(110)-oriented CoV surface [Pm-3m, cubic], 10.1 Å film by N12 (remark: doubtful: it includes the strain energy of another functional's geometry) => surface energy σ 2.5 J/m^2
Cs3LaI6 [P4_2/m, tetragonal], substitutional Br impurity at the I site (Br_I) (5-fold site), 1 in 24 by HSE06 => substitution energy -0.5 eV